A Mo atom (in ClMoO2; bonded to 2 O and Cl, and to 2 O of the surface) of reacted MoO2Cl2 (split into ClMoO2 (on O and Zr) and Cl (on Zr)) on pristine monoclinic ZrO2(001) (coverage 0.93 per nm²) was studied in r²SCAN on r²SCAN+rVV10 geometries (remark: the surface is metastable, as it has a lower form; other products may be lower), where its Mo Bader charge (ground state) equals 2.63 e.
Within r2SCAN, an added Mo atom in a-Sc2O3 (charge +1, mean over cells' lowest sites) (remark: a learned potential made the glass; charge or spin leaves the guest in some cells) is found to have a Bader effective charge of Mo, positive for electron loss of 1.27 e and a total magnetic moment of 3 Bohr magnetons.
A nearest-neighbor H_i–Se_S pair in 2H-MoS2 (No. 194) (2H polytype, at the measured lattice, charge -1) was studied in r2SCAN, where its average Bader charge of 2 Mo atoms 4.1 Å from the defect center equals 1.21 e, its average Bader charge of 2 S atoms 4.4 Å from the defect center equals -0.63 e, its Mo Bader charge (one atom, 4.9 Å from the defect center) equals 1.23 e, its S Bader charge (one atom, 5.6 Å from the defect center) equals -0.66 e, its Mo Bader charge (one atom, 5.7 Å from the defect center) equals 1.16 e and its average Bader charge of 2 S atoms 5.8 Å from the defect center equals -0.65 e.
an added Mo atom in a-GeSe (charge +2, mean over cells' lowest sites) was studied in r2SCAN (remark: a learned potential made the glass), where its Bader effective charge of Mo, positive for electron loss equals 0.92 e and its total magnetic moment equals 0.0 Bohr magnetons.
C on O's site next to Mo on In's site in bixbyite In2O3 (Ia-3) (charge +3, on the In site with 6 O at 2.18 Å, atom: Mo with 1 C at 1.82 Å and 5 O at 2.02 to 2.13 Å, part of the defect) was studied in r2SCAN, where its net Bader charge on Mo in the ground state equals 2.22 e.
an extra Mo atom in amorphous SrTiO3 (charge +4, mean over cells' lowest sites) was studied in r2SCAN (remark: a learned potential made the glass), where its Bader effective charge of Mo, positive for electron loss equals 2.27 e and its total magnetic moment equals 2 Bohr magnetons.
Within r2SCAN, a Mo atom (bonded to 1 Si at 2.50 Å and 12 Mo at 2.68 to 3.14 Å; bonded to the added Si; 2.3 Å into the electrode from the electrode's outer plane) at Si on Mo's site (0.3 Å into the electrode from the electrode's outer plane) in a stack of sandwich of non-crystalline Al2O3 between molybdenum (110) slabs enriched in oxygen by 6.2 atoms per nm² (remark: one small model of the interface; the stack has a lower, rebuilt form) is found to have a Mo Bader charge (ground state) of 0.01 e.
A Mo atom (bonded to O and 4 Cl, and to O of the surface) of intact adsorbed MoOCl4 on hydroxylated (001) face of anatase-phase TiO2 bearing 4.7 terminal OH groups per square nanometer (coverage 0.78 per nm²) was studied in r²SCAN on r²SCAN+rVV10 geometries (remark: the real surface's full reconstruction is left out; less sure, as electrons probably drifted into a level that the hole pulls down), where its Mo Bader charge (core-hole state, incl. hole charge) equals 2.07 e and its Bader electrons gained by the adsorbate upon core-hole creation (overestimates the charge transfer) equals 0.21.
Cleavage fracture on a (111) plane decorated with Mo_Co substitutional defects in CoSi2 (No. 225) (fluorite-type structure, 2.05 Mo per nm² or 1 per 4 primitive cells of the plane, neutral cell, cut between atomic planes 1.53 Å apart, with Si outermost on both sides, with Mo on the relaxed surface after cleaving) was studied in r2SCAN, where its QTAIM atomic charge q(Mo) equals 0.19 e, its d_min(Mo-Si) equals 2.512 Å and its Mo height above the topmost host atom equals -0.52 Å.
A surface Mo atom (bonded to 10 Mo, and to N and Si of the adsorbate; 0.2 Å above the adsorbate-free surface's top heavy atom; one of 2 alike) beside reacted SiH2(NHtBu)2 (split into C8H21N2Si (on Mo) and H (on Mo)) on bare Mo(110) (coverage 0.65 per nm²) was studied in r²SCAN on r²SCAN+rVV10 geometries (remark: other products may be lower), where its Mo Bader charge (ground state) equals 0.21 e and its Mo Bader charge (core-hole state, incl. hole charge) equals -0.23 e.
Within r²SCAN on r²SCAN+rVV10 geometries, a Mo atom (in a molecule with no bond to the surface; bonded to 6 C) of intact adsorbed Mo(CO)6 on amorphous HfO2 with 6.7 OH per nm² (coverage 0.84 per nm²) (remark: one small patch, and a learned potential made the glass) is found to have a Mo Bader charge (ground state) of 1.40 e, a Mo Bader charge (core-hole state, incl. hole charge) of 1.12 e and a Bader electrons gained by the adsorbate upon core-hole creation (overestimates the charge transfer) of 0.05.